DFT-r2SCAN run on hexagonal elpasolite AlNaCs₂F₆ (R-3m, No. 166) finished: electronic permittivity = 2.19
DFT-r2SCAN run on ordered Cs₀.₂Na₀.₂Li₀.₆Cl (Pm, No. 6) finished: electronic permittivity = 2.42, lowest optical vibration at Γ = 45 cm⁻¹, highest vibration at Γ, with the longitudinal shift = 422 cm⁻¹, mean frequency of the polar vibrations = 85 cm⁻¹